trigonal Si3N4 (P31c), α-Si3N4 structure type, [10-10] uniaxial tensile loading, transverse and shear stresses relaxed / DFT (r2SCAN) / true tensile stress (at 15% tensile strain): 51.2 GPa / true tensile stress (at 17.5% tensile strain): 55.0 GPa / true tensile stress (at 18.8% tensile strain): 54.4 GPa
cubic Ag (Fm-3m), [100] tensile deformation with full transverse and shear relaxation / RPBE (remark: past the first instability in r2SCAN) / true tensile stress (at 27.5% tensile strain): 9.89 GPa / true tensile stress (at 30% tensile strain): 10.1 GPa / true tensile stress (at 32.5% tensile strain): 10.2 GPa / true tensile stress (at 35% tensile strain): 10.1 GPa / true tensile stress (at 37.5% tensile strain): 9.99 GPa
W (Im-3m), ordered alloy with scandium at a site fraction x = 1/16 on the tungsten sublattice, uncharged W15Sc ordered cell, symmetry Pm-3m, pulled along [100] under uniaxial stress / DFT (PBEsol) / true tensile stress (at 15% tensile strain): 29.5 GPa / true tensile stress (at 17.5% tensile strain): 28.8 GPa
Cu (Fm-3m), ordered alloy with germanium at a site fraction x = 1/16 on the copper sublattice, neutral Im-3m Cu15Ge cell, [110] uniaxial tensile loading, all other stresses relaxed to zero / DFT (PBEsol) / true tensile stress (at 1% tensile strain): 1.40 GPa / true tensile stress (at 2.5% tensile strain): 3.00 GPa / true tensile stress (at 5% tensile strain): 4.61 GPa / true tensile stress (at 6.2% tensile strain): 4.96 GPa / true tensile stress (at 7.1% tensile strain): 5.02 GPa / true tensile stress (at 7.5% tensile strain): 5.04 GPa
TiN (Fm-3m), ordered alloy with chlorine at a site fraction x = 1/8 on the nitrogen sublattice, neutral Ti8N7Cl cell of symmetry Fm-3m, in tension along [100], other stresses relaxed / DFT (r2SCAN) / true tensile stress (at 1% tensile strain): 4.65 GPa / true tensile stress (at 2.5% tensile strain): 10.6 GPa / true tensile stress (at 5% tensile strain): 17.8 GPa / true tensile stress (at 7.5% tensile strain): 22.2 GPa / true tensile stress (at 10% tensile strain): 24.4 GPa / true tensile stress (at 12.5% tensile strain): 25.7 GPa
Ge (Fd-3m), ordered alloy with selenium at a site fraction x = 1/16 on the germanium sublattice, charge-neutral Ge15Se cell with F-43m symmetry, under [111] uniaxial tensile stress, remaining stresses zero / RPBE / true tensile stress (at 15% tensile strain): 7.52 GPa / true tensile stress (at 17.5% tensile strain): 7.54 GPa / true tensile stress (at 18.2% tensile strain): 7.58 GPa / true tensile stress (at 18.8% tensile strain): 7.57 GPa / true tensile stress (at 19.4% tensile strain): 7.36 GPa / true tensile stress (at 20% tensile strain): 7.15 GPa
cubic CoAl (Pm-3m), relaxed [111] tensile loading at a fixed hydrostatic pressure of −2 GPa, stress and strain measured from equilibrium at that pressure / DFT (r2SCAN) (remark: run without spin, though a magnetic state lies lower at the highest stress) / true tensile stress (at 1% tensile strain): 3.59 GPa / true tensile stress (at 2.5% tensile strain): 8.40 GPa / true tensile stress (at 5% tensile strain): 15.1 GPa / true tensile stress (at 7.5% tensile strain): 20.2 GPa / true tensile stress (at 10% tensile strain): 24.2 GPa / true tensile stress (at 12.5% tensile strain): 27.1 GPa
CoFe (Pm-3m), in tension along [111], other stresses relaxed / RPBE / true tensile stress (at 15% tensile strain): 22.6 GPa / true tensile stress (at 17.5% tensile strain): 23.8 GPa
hexagonal ZnO (P63mc), hexagonal wurtzite, hydrostatic pressure held at 4 GPa, stretched along [2-1-10], other stresses kept at their hydrostatic values, stress and strain zeroed after pressurization / DFT (r2SCAN) / true tensile stress (at 15% tensile strain): 12.7 GPa / true tensile stress (at 15.4% tensile strain): 12.8 GPa / true tensile stress (at 15.8% tensile strain): 12.9 GPa / true tensile stress (at 17.5% tensile strain): 12.5 GPa
cubic Ru (Fm-3m), uniaxial tension along [111] superimposed on a constant hydrostatic pressure of 4 GPa, other stress components relaxed, stress and strain relative to the hydrostatic state / DFT (PBEsol) (remark: past the first instability in r2SCAN) / true tensile stress (at 20% tensile strain): 57.9 GPa / true tensile stress (at 22.5% tensile strain): 57.3 GPa / true tensile stress (at 25% tensile strain): 55.8 GPa
cubic KTaO3 (Pm-3m), cubic perovskite, uniaxial tensile stress along [111], all other stress components zero / DFT (PBEsol) (remark: past the first instability in r2SCAN) / true tensile stress (at 60% tensile strain): 70.1 GPa
hexagonal SiC (P63mc), wurtzite phase, under uniaxial tensile stress in the [2-1-10] direction / RPBE / true tensile stress (at 30% tensile strain): 55.4 GPa / true tensile stress (at 32.5% tensile strain): 54.8 GPa / true tensile stress (at 35% tensile strain): 53.7 GPa
cubic Rh (Fm-3m), uniaxial tension along [111] superimposed on a constant hydrostatic pressure of 4 GPa, other stress components relaxed, stress and strain relative to the hydrostatic state / DFT (r2SCAN) (remark: run without spin, though a magnetic state lies lower at the highest stress; past the first instability in r2SCAN) / true tensile stress (at 25% tensile strain): 42.6 GPa / true tensile stress (at 27.5% tensile strain): 41.5 GPa
cubic RuSi (Pm-3m), uniaxial tension along [100] superimposed on a constant hydrostatic pressure of 8 GPa, other stress components relaxed, stress and strain relative to the hydrostatic state / RPBE (remark: past the first instability in r2SCAN) / true tensile stress (at 10% tensile strain): 27.7 GPa / true tensile stress (at 12.5% tensile strain): 26.9 GPa
cubic SrF2 (Fm-3m), cubic fluorite phase, [111] tensile loading, zero lateral and shear stresses / DFT (PBEsol) / true tensile stress (at 1% tensile strain): 0.81 GPa / true tensile stress (at 2.5% tensile strain): 1.96 GPa / true tensile stress (at 5% tensile strain): 3.64 GPa / true tensile stress (at 7.5% tensile strain): 4.93 GPa / true tensile stress (at 10% tensile strain): 5.82 GPa / true tensile stress (at 12.5% tensile strain): 6.28 GPa